Simulation summary

Crystal	Space group	Case	Theory	Remark	Result
m-HfO2	-	substitutional La on the Hf site complexed with interstitial Cu, charge -1, spin 1/2, about C1 symmetry, nucleus: O with 4 Hf at 2.08 to 2.32 Å and 1 Cu at 2.23 Å, 2.23 Å from the atom with the most spin	hybrid DFT (HSE06)	this charge is never the stable one	isotropic ¹⁷O hyperfine coupling a -58.8 MHz; axial ¹⁷O hyperfine coupling b (A∥ = a + 2b) -11.3 MHz; quadrupole coupling eQVzz/h of ¹⁷O 1.42 MHz; field-gradient asymmetry η 0.30; net spin on the atom (in its Voronoi cell) 0.081 electrons; net s spin on the atom (in its PAW sphere) 0.006 electrons
wurtzite GaN	-	substitutional Ca on the Ga site complexed with substitutional Si on the Ga site, charge +1, spin 1/2, about C1 symmetry, nucleus: Ga with 4 N at 1.92 to 1.98 Å, 1.98 Å from the atom with the most spin	PBEsol on HSE06 geometries	the isotropic part lacks core polarization	isotropic ⁶⁹Ga hyperfine coupling a -53.2 MHz; axial ⁶⁹Ga hyperfine coupling b (A∥ = a + 2b) -1.97 MHz
alpha-cristobalite SiO2 (101) surface carrying 4.9 × 10¹⁴ single silanols/cm²	-	band of the symmetric Si-C stretch of CH3 bonded to Si (mixed with the symmetric Si-O stretch of O bonded to two Si; one mode per cell) at the reacting site before the step O-SiMe3* + Si2Cl6 → O-Si(SiCl3)Cl2* + SiMe3Cl (earlier: SiMe3(NMe2) binds at O-H and loses NMe2 as HNMe2; SiCl3 = trichlorosilyl), cell covering 1.6 square nanometres	r2SCAN+rVV10	such values missed their lab check in r2SCAN+rVV10; less sure, as it couples to atoms that were held	harmonic wavenumber 600 cm-1; harmonic wavenumber with D in place of H 545 cm-1
4H-SiC	P63mc	Al on C's site, 4H polytype, hexagonal (h) C site, charge -1	HSE06 (partly with r2SCAN force constants) + T-matrix	not checked against measurements; the defect's scattering is probably a little low; a charged defect's resonance can depend on the cell's size; from a small supercell, whose images affect the defect strongly	lowest resonant phonon-scattering frequency (sharp or broad, from the scattering phase shifts) 5.9 THz
amorphous InGaZnO4 generated with a cooling rate of 3 K/ps	-	O atom (bonded to 1 In, 1 Ga and 2 Zn; 2.93 Å from the defect) at an O vacancy (charge 0; the missing O was bonded to 1 In, 1 Ga and 1 Zn; nearest metals Ga at 1.6 Å, Zn at 1.6 Å, In at 1.9 Å, Ga at 3.5 Å and Ga at 3.6 Å)	DFT (r2SCAN)	not checked against measurements; a learned potential made the glass; with the core hole its sign may differ	initial-state O 1s binding-energy shift (relative to its element's mean in the defect-free film) 0.47 eV; initial-state O 1s binding-energy shift (relative to the same atom without the defect) 0.01 eV
GaP	F-43m	interstitial H at the P core of the Lomer edge dislocation, Burgers vector 1/2⟨110⟩, line along ⟨110⟩, glide plane (001), core structure: 5/7 ring, one defect per 15.4 Å of line	dielectric-dependent r2SCAN hybrid on r2SCAN geometries	the same calculation in r2SCAN missed its lab check in Si; may be much too strong, as the cell's other dislocations add to the shear; includes the potential of a charged line, which depends on the cell; the crystal between the cell's cores is strongly sheared	binding energy to the dislocation (positive if they attract, Fermi level at mid-gap, charge -1 at the core and +1 in the bulk) 1.26 eV
beta-Si3N4	-	interstitial Au, q = +1	hybrid DFT (HSE06)	-	on-site force constant of Au (softest direction) 2.2 eV/Å²; on-site force constant of Au (intermediate direction) 10.0 eV/Å²; on-site force constant of Au (stiffest direction) 10.0 eV/Å²
monoclinic ZrO2	P21/c	C on O's site next to Hf on Zr's site, charge +4, at a 3-fold site of O, C1 symmetry, atom: the defect's C, with 2 O and 2 Zr as neighbours	DFT (r2SCAN)	the structure may be metastable in r2SCAN	single-atom (Einstein) wavenumber (stiffest axis, with all other atoms held) 1079 cm-1; single-atom (Einstein) wavenumber (middle axis, with all other atoms held) 977 cm-1; single-atom (Einstein) wavenumber (softest axis, with all other atoms held) 527 cm-1
vanadium nitride (VN)	P-6m2, hexagonal	vacancy-mediated Ga diffusion, replacing vanadium, with a vanadium-site vacancy as its partner	RPBE on r2SCAN geometries	the same calculation in r2SCAN missed its lab check; a structure wasn't relaxed in its final electronic state	activation energy of diffusion at a fixed vacancy concentration 1.96 eV
pristine cobalt (0001) substrate	-	surface Co atom (bonded to 9 Co, and to O of the adsorbate; 0.2 Å above the adsorbate-free surface's top heavy atom) beside intact adsorbed MeSO3H, θ = 1.19 nm⁻²	r2SCAN ΔSCF on r2SCAN+rVV10 geometries	its lab check passed, but had no case like this; its calibration, in a metal, may not carry over; at best metastable, as a reacted form is lower; about the mean of a spin-split line	core-level Co 2p3/2 binding energy (from the Fermi level, calibrated to one measured line) 778.28 eV
C	Fd-3m, cubic	substitutional O atom complexed with a substitutional S atom, charge +1, spin 1/2, about Cs symmetry, nucleus: C with 4 C at 1.48 to 1.55 Å, 1.48 Å from the atom with the most spin, mean of 2 alike	hybrid DFT (HSE06)	-	isotropic ¹³C hyperfine coupling a -28.2 MHz; axial ¹³C hyperfine coupling b (A∥ = a + 2b) 1.30 MHz; net spin on the atom (in its Voronoi cell) -0.001 electrons; net s spin on the atom (in its PAW sphere) -0.004 electrons; net p spin on the atom (in its PAW sphere) -0.017 electrons
I-Ge(100) surface (2×1, 1 I on each dimer atom)	-	etch step (*Ge)2(*GeI)GeI + HI(g) → (*Ge)2GeI2 + *GeHI (HI breaking the Ge-Ge dimer bond), computational cell spanning 1.28 nm² in the surface plane	r2SCAN+rVV10	its k-points omit Γ, so the gap may be too wide	calculated gap of the thin slab with its surface states (before the step) 1.13 eV; calculated gap of the thin slab with its surface states (at the transition state) 0.52 eV; calculated gap of the thin slab with its surface states (with the products adsorbed) 1.10 eV
CH4 adsorbate on the Al3Sc(111) slab with mixed Al–Sc termination and a pre-existing adlayer of 8.6 CH3 units per nm²	-	1.16 nm² of surface per periodic cell	r2SCAN+rVV10//rev-vdW-DF2	the same calculation in rev-vdW-DF2 missed its lab check on clean surfaces	adsorption energy (negative if bound) -0.18 eV; change in adsorption energy from the clean surface (positive if weaker) 0.03 eV
CH3CH(CH3)OH* → CH3CH(CH2)OH* + H* on Ru(0001) precovered with 1.3 hfac nm⁻²	-	1.59 nm² cell, hfac: hexafluoroacetylacetonate	RPBE//rev-vdW-DF2	the clean surface's cell may differ in width	energy of the transition state less that on the clean surface, both relative to the gas -0.26 eV
a 6-atom Fe cluster on Pt(111)	-	unreacted with the surface	r2SCAN+rVV10	this method missed its lab check; includes a change of the slab's own moment	energy of the heaped or upright form less the flat-lying form 0.91 eV
H2 on the Al/Rh-terminated (110) surface of RhAl at an initial H coverage of 13.8 atoms nm⁻²	-	1.01 nm² of surface per periodic cell	r2SCAN+rVV10//rev-vdW-DF2	the same calculation in rev-vdW-DF2 missed its lab check on clean surfaces; it may split as it lands; it binds differently on the clean surface	change in adsorption energy from the clean surface (positive if weaker) 0.66 eV